First-principles data

HfZrB in P21/m, P21/m order with 54% unlike pairs
functional: optB88-vdW
remark: doubtful: it includes the strain energy of another functional's geometry
energy relative to the P2/m ordering: 1.792 meV/atom